Simulation summary

Within r2SCAN+D3(BJ), a (101̄0)-oriented Al₃CuTi₂ surface [P6₃/mmc] (13.3 Å film) is found to have a work function of 4.11 eV. Within rVV10, a two-dimensional crystal of Nb₂ZrTe₆ [C2/m] (2 layers) is found to have a work function of 4.98 eV. a (100)-oriented Pt₅Rh₄ surface [I4/mmm] (8.2 Å film) was studied in DFT-r2SCAN, where its work function equals 4.76 eV. Within WC, a (110)-oriented AlCuCoTa surface [F4̄3m] (8.4 Å film) is found to have a work function of 4.53 eV. Within DFT-PBEsol, a (100)-oriented MoV₆ surface [C2/m] (13.3 Å film) is found to have a work function of 4.06 eV. a (110)-oriented GaNi₂Mg surface [P4/mmm] (4.1 Å film) was studied in DFT-PBEsol, where its work function equals 4.28 eV. a (0001)-oriented Rh₃Ru surface [P6₃/mmc] (4.3 Å film) was studied in DFT-PBEsol, where its work function equals 5.31 eV. Within HISS, a (100) slab of ZnAu₂MgBa (about 9 Å thick, with Ag for the outermost Au) is found to have a work function of 3.31 eV.